r²SCAN run on monoclinic K2MgPuS4 in P2/m finished: mean electron mass = 3.70 electron masses
r²SCAN+rVV10 run on orthorhombic Cs2BeSnSe4 in Fddd finished: mean Bader charge (Cs) = 0.82 e, mean Bader charge (Be) = 1.63 e, mean Bader charge (Sn) = 1.25 e, mean Bader charge (Se) = -1.13 e
r²SCAN run on tetragonal Pd2Au2Zn in I4/mmm finished: bulk modulus = 161 GPa
r²SCAN shifted to the HSE06 gap run on cubic Rb2UZrO6 in Fm-3m finished: onset of direct absorption at 10 per μm = 4.39 eV, direct absorption at 589 nm = 0.00 per μm, efficiency of an ideal solar cell 0.5 μm thick by direct absorption = 0.1 %
r²SCAN run on YMgAlGe2 in P3m1 finished: elastic constant (C11) = 142 GPa, elastic constant (C12) = 43.2 GPa, elastic constant (C13) = 36.5 GPa, elastic constant (C33) = 130 GPa, elastic constant (C44) = 56.8 GPa, elastic constant (C14) = 5.8 GPa
r²SCAN run on tetragonal Hf2TaAl in P4/mmm finished: states at Fermi level with spin-orbit coupling = 0.94 per eV per atom, cohesive energy with spin-orbit coupling = 5.96 eV/atom
r²SCAN run on triclinic BiZn2VO6 in P-1 finished: mean Bader charge (Bi) = 1.99 e, mean Bader charge (Zn) = 1.36 e, mean Bader charge (V) = 2.25 e, mean Bader charge (O) = -1.16 e
r²SCAN run on tetragonal Zr2Ta2Ru in I4/mmm finished: electrons per atom (filled shells, Zr 4d) = 3.0, band centre from the Fermi level (filled shells, Zr 4d) = -2.02 eV, electrons per atom (filled shells, Ta 5d) = 4.1, band centre from the Fermi level (filled shells, Ta 5d) = -1.62 eV, electrons per atom (filled shells, Ru 4d) = 7.4, band centre from the Fermi level (filled shells, Ru 4d) = -2.41 eV
r²SCAN run on cubic U3Pt3Sb4 in I-43d finished: mean Bader basin volume (U) = 21.1 Å³, mean Bader basin volume (Pt) = 23.0 Å³, mean Bader basin volume (Sb) = 25.4 Å³
r²SCAN+rVV10 run on tetragonal Ba2CaPd3Bi4 in P-4m2 finished: volume = 28.2 Å³ per atom
r²SCAN run on trigonal Ba6Rh2Te in P-31m finished: resistivity times mean free path along worst axis = 63.0 ×10⁻¹⁶ Ω m², spin polarisation of current = -2 %
r²SCAN+U run on tetragonal Rb2BaPuF8 in I-4m2 finished: magnetisation = 0.21 T
r²SCAN+U+rVV10 run on tetragonal Cs2MnI2Br4 in I4/mmm finished: energy above hull = 109 meV/atom, density = 4.67 g/cm³, formation energy with spin-orbit coupling = -1.275 eV/atom
r²SCAN+U run on tetragonal Cr2VO5 in I41/amd finished: shear modulus = 74.8 GPa, Young's modulus = 197 GPa, Poisson ratio = 0.32, density = 4.11 g/cm³, hydrostatic bulk modulus = 176 GPa, universal anisotropy index = 0.26
r²SCAN run on Ca2NiZn2 in C2/m (remark: metallic, and in good metals electrons carry most of the heat) finished: bulk over shear modulus = 2.52, longitudinal sound speed = 4.11 km/s, transverse sound speed = 2.09 km/s, mean sound speed = 2.34 km/s, Debye temperature = 250 K, minimum lattice thermal conductivity = 0.59 W/(m K)
r²SCAN run on tetragonal ordered NiGa0.8Al0.2 in P4/mmm finished: elastic constant (C11) = 206 GPa, elastic constant (C12) = 164 GPa, elastic constant (C13) = 163 GPa, elastic constant (C33) = 209 GPa, elastic constant (C44) = 105 GPa, elastic constant (C66) = 107 GPa
r²SCAN run on tetragonal Pd2Ag in I4/mmm finished: plasma frequency = 5.78 eV, rms Fermi velocity = 5.43 ×10⁵ m/s, resistivity times mean free path = 9.23 ×10⁻¹⁶ Ω m², lowest plasma frequency = 5.10 eV, highest plasma frequency = 6.09 eV, resistivity times mean free path along best axis = 7.96 ×10⁻¹⁶ Ω m²
r²SCAN+rVV10 run on triclinic C30H22F10N2O4 in P-1 finished: mean Bader basin volume (C) = 8.7 Å³, mean Bader basin volume (H) = 5.9 Å³, mean Bader basin volume (O) = 17.1 Å³, mean Bader basin volume (N) = 13.5 Å³, mean Bader basin volume (F) = 15.8 Å³
r²SCAN run on hexagonal Hf6PtAs2 in P-62m finished: interband ε2 (3 eV) = 15, interband ε2 (5 eV) = 11
r²SCAN run on triclinic Cs2KCmF6 in P-1 finished: calculated band gap = 4.38 eV
r²SCAN run on orthorhombic LiCaLaS3 in Pnma finished: mean electron mass = 0.95 electron masses
r²SCAN run on Ca3RhGa3 in C2/m finished: electrons per atom (filled shells, Rh 4d) = 8.6, band centre from the Fermi level (filled shells, Rh 4d) = -2.31 eV, electrons per atom (filled shells, Ga 4s) = 1.4, band centre from the Fermi level (filled shells, Ga 4s) = -6.18 eV, electrons per atom (filled shells, Ga 4p) = 2.7, band centre from the Fermi level (filled shells, Ga 4p) = -1.88 eV
r²SCAN run on orthorhombic ZrNbSb in Pnma finished: states at Fermi level with spin-orbit coupling = 0.45 per eV per atom
r²SCAN run on orthorhombic Mn3CoRu2As3 in Amm2 finished: elastic constant (C44) = 66.4 GPa, elastic constant (C55) = 74.2 GPa, elastic constant (C66) = 66.8 GPa
r²SCAN run on hexagonal ScAgGa in P63/mmc finished: electrons per atom (filled shells, Ga 4p) = 2.8, band centre from the Fermi level (filled shells, Ga 4p) = -2.53 eV
r²SCAN run on Ni3As2 in Ibam finished: reflectance (450 nm) = 58 %, reflectance (550 nm) = 59 %, reflectance (633 nm) = 59 %, reflectance (650 nm) = 61 %
r²SCAN run on orthorhombic Ca3In2Ga9 in Immm finished: energy of formation = -0.38 eV per atom
r²SCAN run on Co2ZnGa in I4/mmm finished: interband ε2 (3 eV) = 11, interband ε2 (5 eV) = 13
r²SCAN run on hexagonal Pt2ZrGa in P63/mmc finished: reflectance (450 nm) = 51 %, reflectance (550 nm) = 38 %, reflectance (633 nm) = 37 %, reflectance (650 nm) = 38 %
r²SCAN run on tetragonal Li2CePN in I4/mcm finished: electron density of states mass = 1.4 m_e, effective density of conduction states at 300 K = 4.1e+19 per cm³, distance to the next conduction band = 0.54 eV, hole mass = 1.4 m_e, hole density of states mass = 10 m_e, effective density of valence states at 300 K = 8.2e+20 per cm³
r²SCAN+rVV10 run on monoclinic ordered K3AuI0.5Cl1.5 in C2/m finished: energy of formation = -1.46 eV per atom
r²SCAN+rVV10 run on orthorhombic Ba2AlSnTe5 in Cmc21 finished: resistivity times mean free path along worst axis = 339 ×10⁻¹⁶ Ω m²